DFT results

β-gallium(III) oxide in C2/m, vacancy-Ca pair (Va_O–Ca_Ga), charge +2, spin 1/2, on the Ga site with 4 O at a mean 1.84 Å and the O site with 3 Ga at a mean 1.91 Å, about C1 symmetry, nucleus: Ga with 4 O at 1.82 to 1.85 Å, 3.33 Å from the atom with the most spin by r2SCAN on HSE06 geometries (remark: the isotropic part lacks core polarization; in a test radical the isotropic part was over 25% off the all-electron value) -> ⁶⁹Ga isotropic hyperfine coupling -20.5 MHz, axial hyperfine coupling constant b of ⁶⁹Ga (with A∥ = a + 2b) 0.60 MHz
wurtzite gallium(III) nitride in P63mc, Pd replacing Ga, charge -1, spin 1, about Cs symmetry, nucleus: Ga with 4 N at 1.91 to 1.95 Å, 3.19 Å from the atom with the most spin by PBEsol on HSE06 geometries (remark: the isotropic part lacks core polarization) -> ⁶⁹Ga isotropic hyperfine coupling -6.92 MHz, axial hyperfine coupling constant b of ⁶⁹Ga (with A∥ = a + 2b) 1.24 MHz
zinc-blende gallium(III) phosphide, Hg replacing Ga, charge 0, spin 1/2, about Cs symmetry, nucleus: Ga with 4 P at 2.34 to 2.37 Å, 2.34 Å from the atom with the most spin, mean of 2 alike by HSE06 (remark: probably depends on the cell's size; sensitive to the k-mesh; the isotropic part lacks core polarization) -> ⁶⁹Ga isotropic hyperfine coupling -40.6 MHz, axial hyperfine coupling constant b of ⁶⁹Ga (with A∥ = a + 2b) 2.35 MHz